Compound; Symmetry; System; Method; Remark; Result; expt.
ordered Hf0.5Ti0.5NbSi4; Imm2, #44; -; MACE-MPA-0 (machine-learned potential); -; bulk modulus 167 GPa; -
ordered In0.5Ga0.5Se0.75Te0.25; P3m1, #156; -; MACE-MPA-0+D3(BJ) (machine-learned potential); -; bulk modulus 28 GPa; -
zincblende AsGa; F-43m, #216; uniaxial [110] strain of +0.8%; DFT-LDA; -; "energy relative to the unstrained cell 0.515 meV/atom; uniaxial stress, positive in tension 0.926 GPa"; -
Bi3K6NiSb2; Pmmn, #59; -; DFT (PBE); -; "lattice constant a 5.539 Å; lattice constant b 14.72 Å; lattice constant c 11.82 Å"; -
ordered In0.4Al0.6Sb; R3m, #160; -; r2SCAN+D3(BJ); -; energy of formation -0.2 eV per atom; -
tetragonal ClLaO; -; +3% (100) biaxial strain; DFT (PBE); -; "energy relative to the unstrained cell 11.41 meV/atom; mean in-plane stress, positive in tension 3.010 GPa"; -
ordered Sn0.1Si0.9; I-4m2, #119; -; GFN1-xTB (tight binding); -; volume 23 Å³ per atom; -
AlCo2Rh; R-3m, #166; -; RPBE; -; net moment 0.7 μB per atom; -
Hf2TiGeO8; P2; -0.75% uniaxial strain along [001]; DFT (PBEsol); doubtful; hole mass (harmonic mean over directions) 2.282 m_e; -
In; Im-3m; -; DFT (PBE); -; "density 6.978 g/cm³; mean distance to the nearest neighbour 3.286 Å; lattice constant a 3.795 Å; mean distance from the In site to its 8 nearest neighbours 3.286 Å"; In (distorted ccp, I4/mmm): density = 7.31 g/cm³
RuCu2Al6; I4/mmm; -; DFT-LDA; -; volume 16 Å³ per atom; -
AgInO6Zr2; I-42m, #121; -; DFT (PBE); -; energy of formation -2.3 eV per atom; -